Calculated properties

[hybrid DFT (HSE06)] V_Si near the interface of HfO₂ over SiO₂ on Si₀.₇₅Ge₀.₂₅(001) biaxially strained to Si, at 7.3 Å into Si₀.₇₅Ge₀.₂₅ off interface 4, the Si₀.₇₅Ge₀.₂₅ (001) lower face bordering SiO₂, with bonds to 1 Ge and 3 Si (remark: one site in one model; the carrier is trapped on other atoms nearby): net spin moment (charge state +1) = 1 μB, shortest distance across the vacancy, Si-Ge (charge state +1) = 2.97 Å, largest Hirshfeld spin of one atom, on Ge (charge state +1) = 0.42 μB
[DFT (r2SCAN)] germanium, Bi on a lattice site adjacent to N on a lattice site (Bi_Ge–N_Ge), global-minimum configuration found for each charge state: relaxation volume (charge 0) = -6.9 Å³, slope of the formation energy with tensile biaxial strain in the (001) plane (charge 0) = 40 meV/%, slope of the formation energy with tensile strain under uniaxial stress along [110] (charge 0, minimum over orientations) = -40 meV/%, slope of the formation energy with tensile strain under uniaxial stress along [110] (charge 0, maximum over orientations) = 79 meV/%